rock-salt RbCl in Fm-3m, at 0.5 GPa | r²SCAN | melting point 985.5 K [lab value: RbCl (Fm-3m) at ambient pressure: melting point = 713 °C]
Li2Mn3GaO8 in R-3m, #166, at p = 4 GPa | r²SCAN | volumetric change -2.492 %